compound	symmetry	case	functional	remark	ionisation energy [eV]	observed
Ga4Te2SeS	Pm	sheet, 1 layer	HSE06@PBE	doubtful	5.94	-
GaAlO3(11-20)	R3c	slab thickness = 7.3 Å	PBE+D3(BJ)	-	7.14	-
ordered In0.5Ga0.5Se	-	2D sheet	DFT (r2SCAN)	doubtful	6.28	-
Si2GeN4(010)	P21/m	slab thickness = 7.4 Å	DFT (LDA)	-	6.06	-
phenacite-type trigermanium tetranitride(0001)	-	slab thickness = 4.6 Å	DFT (PBEsol)	-	6.14	-
In3PAsSb	Imm2	(100) surface, 8.7 Å film	hybrid DFT (HSE06)	-	5.07	-
PbHfS3	Pnma	(010) surface, 3.8 Å film	HSE06@PBE	-	7.05	-
H5As3O10	P-1	sheet, 2 layers	WC	-	7.45	-
aluminium nitride(10-10)	-	slab thickness = 10.8 Å	DFT (LDA)	-	5.87	AlN (P63mc): ionisation energy 9.5 eV (air-exposed epitaxial film, unchanged after sputter and anneal, synchrotron ARUPS)
GaAl2Sb3(11-20)	P3m1	slab thickness = 10.9 Å	r2SCAN+rVV10	-	4.96	-
InAl2As3(100)	I-4m2	slab thickness = 6.2 Å	HSE06@PBE	-	5.49	-
ordered InP0.6Sb0.4(11-20)	R3m	slab thickness = 8.7 Å	DFT (PBE)	-	4.88	-